Calculated properties

Li3Cd (Fm-3m, cubic); PBE+D3; lowest optical phonon at the zone centre (negative if imaginary): 182.9 cm⁻¹
Ti2Ni (Fd-3m, cubic), 1.5 GPa; GGA-PBEsol (remark: doubtful: the cell may not be fully relaxed); lattice constant a: 11.11 Å; density: 5.989 g/cm³; mean distance to the nearest neighbour: 2.497 Å; shortest distance from Ni to its first shell of neighbours: 2.438 Å; longest distance from Ni to its first shell of neighbours: 2.853 Å; change in volume: -0.974 % [measured: Ti2Ni (f.c.c., Fe3W3C type, Fd-3m) at ambient pressure: a = 11.333 Å]
ordered Sc0.75In0.25N (C2/m, monoclinic), +1% (001) biaxial strain; SCAN; calculated smallest direct gap: 1.760 eV
Hf2Ag (I4/mmm); DFT-LDA; density of states within about 0.2 eV of the Fermi level: 0.424 states/eV per atom; mean Fermi velocity: 4.699 10⁵ m/s
Na3As-type K3As (P63/mmc); PET-OMAD-S (machine-learned potential); elastic constant C44: 5.09 GPa; Poisson's ratio (Hill average): 0.289; longitudinal speed of sound in a polycrystal: 3.179 km/s; transverse speed of sound in a polycrystal: 1.730 km/s; elastic Debye temperature: 173.3 K
NbV (Pm-3m, cubic), fixed NbW cell; PBE+SOC (remark: doubtful); largest spin moment on one atom: 0.000 μB
CdIn4As4S (R3m, rhombohedral), +1% (10-10) biaxial strain; SevenNet-0 (machine-learned potential); energy relative to the unstrained cell: 1.128 meV/atom; mean in-plane stress, positive in tension: 0.621 GPa
BiSbSe2Te (R3m); PET-OMAD-S+D3(BJ) (machine-learned potential); shear modulus (Hill average): 23.40 GPa; Young's modulus (Hill average): 60.35 GPa; elastic constant C11: 81.48 GPa; elastic constant C12: 27.04 GPa; elastic constant C13: 37.45 GPa; elastic constant C33: 63.43 GPa
MoTa3O8 (Cm, monoclinic), 6 GPa; r²SCAN; lattice constant a: 12.82 Å; lattice constant b: 3.880 Å; lattice constant c: 6.681 Å; density: 8.234 g/cm³; mean distance to the nearest neighbour: 1.914 Å
BaPb2As2O8 (P1, triclinic), (010) biaxial strain, ε∥ = +2%, ε⊥ = 0; PBE0@PBE; calculated smallest direct gap: 5.686 eV
WSTe (R3m); r2SCAN+D3(BJ); calculated band gap: 0.74 eV
DyScTe2 (R-3m, rhombohedral); SevenNet-0 (machine-learned potential) (remark: without LO-TO splitting); highest zone-center phonon: 203 cm-1